DFT results

| compound | symmetry | case | theory | remark | result |
|---|---|---|---|---|---|
| orthorhombic Dy-123 | - | - | DFT-r2SCAN | - | shear modulus 66 GPa; elastic modulus 169 GPa |
| orthorhombic InSn$_{2}$Bi | Pmmn | - | r²SCAN+rVV10 | - | volumetric mass density 8.28 g/cm3; formation energy ΔE$_{cp}$ relative to the most competing phases 68 meV atom⁻¹; cohesive energy E$_{c}$ 2.98 eV per atom; total density of states (TDOS) at E$_{F}$ 0.45 per eV per atom |
| rock-salt calcium monotelluride | - | - | r²SCAN+rVV10 | - | shear modulus 27 GPa; elastic modulus 67 GPa |
| rhombohedral ZnPtF$_{6}$ | R$\bar{3}$ | - | DFT-r2SCAN | - | magnetic moment 0.00 μ_B/atom |
| tetragonal Pt$_{7}$InSi$_{2}$ | I4/mmm | (116) facet | the study of a molecule's splitting in DFT (r²SCAN, on a path from the gas that only a learned potential relaxed) | on (116) | H$_{2}$S dissociation barrier starting from the gas-phase molecule at the r2SCAN level 0.00 eV |
| monoclinic BiSb$_{7}$Te$_{12}$ | C2/m | copper-for-antimony substitution | the study of a defect (r²SCAN+rVV10, against HSE06's band edges) | - | formation energy of the defect with the Fermi level at mid-gap, under growth conditions that favour it -0.14 eV |
| triclinic Zr$_{7}$Ta$_{9}$C$_{16}$ | P$\bar{1}$ | - | DFT-r2SCAN | - | calculated band-gap energy 0.00 eV |
| orthorhombic Na$_{5}$BaI$_{7}$ | Cmcm | - | the study of doping limits (r²SCAN+rVV10, against HSE06's band edges) | - | E$_{CBM}$ − E$_{pin}$ for n-type doping -0.05 eV; p-type Fermi-level pinning energy above the valence-band maximum 0.39 eV; larger of the n-type and p-type doping limits 0.39 eV |
| YHf2N3 | P-3m1 | (10-12) surface | RPBE | on (10−12), next to N and Y | dissociative adsorption barrier of gas-phase H$_{2}$ (RPBE) 0.49 eV; RPBE transition-state energy for H$_{2}$ dissociation 0.49 eV; RPBE dissociative adsorption energy of H$_{2}$ (adjacent fragments) 0.11 eV |
| monoclinic Sr$_{2}$Zn$_{2}$As$_{3}$ | C2/m | (010) facet, atoms: as cut | HSE06, as a correction to r²SCAN+rVV10 | - | ionisation potential at the HSE06 level 3.87 eV; electron affinity (EA) from the HSE06 hybrid functional 3.18 eV |
| tetragonal TiTa$_{2}$B$_{2}$ | P4/mbm | (001) facet, slab: large | DFT-r2SCAN | - | r²SCAN ΔE$_{ads}$(H) -1.257 eV |
| triclinic Mg$_{3}$AuAl$_{4}$(HPO$_{4}$)$_{4}$(PO$_{4}$)$_{4}$·8H$_{2}$O | P1 | (100) facet | DFT-r2SCAN | may be polar | surface energy 0.70 J/m2 |
| hexagonal Mn$_{2}$Co$_{3}$Si | P6$_{3}$/mmc | - | DFT-r2SCAN | - | shear modulus 85 GPa; elastic modulus 217 GPa |
| orthorhombic Ba$_{2}$ZnAs$_{2}$ | Ibam | - | DFT-PBEsol | - | calculated smallest valence-to-conduction band separation at the same k-point 0.67 eV |
| SrP | P-62m | (10-10) surface | DFT-r2SCAN | - | surface energy 0.97 J/m2 |
| triclinic La$_{8}$LuSc$_{7}$O$_{24}$ | P$\bar{1}$ | (11$\bar{1}$) facet | DFT-r2SCAN | - | surface energy 1.30 J/m2 |
| orthorhombic La$_{3}$ZnO | Imma | (101) facet | the study of a molecule's splitting in DFT (r²SCAN, on a path from the gas that only a learned potential relaxed) | on the La side of (101) | H$_{2}$ dissociation barrier starting from the gas-phase molecule at the r2SCAN level 0 eV |
| srilankite ZrTi$_{2}$O$_{6}$ | - | - | DFT-r2SCAN | - | calculated band-gap energy 3.61 eV |
| Ag8Mg3PtGa4F28 | P1 | - | DFT-r2SCAN | - | largest atomic magnetic moment 1.32 Bohr magnetons; μ_0M_s 0.00 T; energy of the lowest non-ferromagnetic order relative to the ferromagnetic state -2 meV per magnetic atom |
| triclinic PdZn$_{15}$Sn$_{16}$Sb$_{16}$P$_{16}$ | P1 | - | r²SCAN+rVV10 | - | E$_{f}$ -0.14 eV per atom |
| tetragonal BaMg$_{4}$Ge$_{3}$ | P4/mmm | - | r²SCAN+rVV10 | - | shear modulus 45 GPa; elastic modulus 106 GPa |
| orthorhombic lanthanum(III) tungstate | Pbcn | neutral oxygen vacancy | DFT-r2SCAN | - | change in total supercell magnetisation on introducing a vacancy 0.00 Bohr magnetons |
| geikielite (magnesium titanium trioxide) | R$\bar{3}$ | hydrogen at an interstitial site | r²SCAN, against HSE06's band edges | - | donor depth below E$_{c}$ 1.19 eV; energy separation between the deepest defect level and the nearest band edge 1.19 eV; defect formation energy of the +1 hydrogen interstitial at the valence band edge with respect to gaseous H$_{2}$ -2.17 eV |
| monoclinic CuHgInTe$_{3}$ | Cc | - | r²SCAN+rVV10 | - | bulk elastic modulus 48 GPa |